Calculated properties

r2SCAN meta-GGA gives Co substituting for Si (next to 4 Si) in SiSn (space group I-4) (1 in 15) an a-axis length of 9.440 Å, a unit cell dimension c of 5.963 Å, a ⟨d⟩ from the doped site to its 4 NNs of 2.235 Å and a volume change per atom of -1.116 %.